compound & symmetry & method & remark & magnetic moment per atom [μB per atom] \\
\hline
LaBe2C2 & P4/mbm & r2SCAN & - & 0.00 \\
Al₂HfO₄Cl₂ & I4/mmm & r2SCAN & - & 0.00 \\
TlCuHg2Te4 & I-42m & r2SCAN & - & 0.00 \\
ScMg₃Cu₄ & Im3̄m & r2SCAN & - & 0.00 \\
AuVF7 & Pm & r²SCAN+U & - & 0.00 \\
Sr₂NbMoO₆ & P1̄ & HSE06 & - & 0.00 \\
Cs₂GeS₃ & C2/m & r²SCAN+rVV10 & - & 0.00 \\
LiNiCr₄S₈ & F4̄3m & r2SCAN & - & 0.64 \\
β-cristobalite AlPO4 & F-43m & r2SCAN & - & 0.00 \\
Sr₂La₂CoW₂O₁₂ & R3̄m & r²SCAN+U & the magnetic order is undecided & 0.16 \\
Sn₂SeCl₂ & P3̄m1 & r²SCAN+rVV10 & - & 0.00 \\
Rb₂ZnCrF₆ & P4/mmm & PBEsol & the magnetic order is undecided & 0.40 \\
NbSbO₄ & Cc & r²SCAN+U & - & 0.00 \\
beta-Fe₂O(PO₄) & - & r²SCANh & - & 0.00 \\
V7O8 & P-1 & r²SCAN+U & - & 0.00 \\
ordered Ba₂.₅Ca₀.₅InO & I4/mmm & r²SCAN+rVV10 & - & 0.00 \\
RbVF₆ & R3̄m & r²SCAN+rVV10 & - & 0.00 \\
AlMo(OH)₆ & R3 & r²SCAN+U+rVV10 & - & 0.00 \\
CuGa₂Se₃Br & Cm & r²SCAN+rVV10 & - & 0.00 \\
NaB₂H₇ & P2₁2₁2 & r2SCAN & - & 0.00 \\
iron(II) titanate & P1̄ & r²SCAN+U & - & 0.00 \\
Tl₄Mg₃Mn₂S₇ & P3m1 & r2SCAN & - & 0.00 \\
BaLaGaO₄ & Pnma & HSEsol & - & 0.00 \\
Ni₃CoO₄ & R3̄m & r2SCAN & - & 0.12 \\